Computed values

Yttrium on the zirconium site complexed with chlorine on the oxygen site in monoclinic zirconia (charge 0, on the O site with 3 Zr at 2.05 to 2.16 Å, atom: Zr with 6 O at 2.05 to 2.28 Å and 1 Cl at 2.44 Å, 2.4 Å from the defect) was studied in PBEsol ΔSCF on r2SCAN geometries (remark: such values missed their lab check, which had only other elements), where its ΔE_B(Zr 3d) relative to the perfect crystal equals 0.01 eV.
Zirconium on the yttrium site complexed with calcium on the yttrium site in bixbyite yttrium oxide (charge 0, on the Y site with 6 O at 2.28 Å and the Y site with 6 O at 2.25 to 2.33 Å, atom: Zr with 6 O at 2.06 to 2.23 Å, part of the defect) was studied in r2SCAN ΔSCF (remark: such values missed their lab check, which had only other elements), where its Zr 3d core-level shift with respect to Zr_Y in the +1 charge state equals -0.36 eV, its Zr 3d initial-state CLS vs. Zr_Y (q = +1) equals -0.37 eV and its final-state component of the Zr 3d CLS (vs. Zr_Y with q = +1) equals 0.01 eV.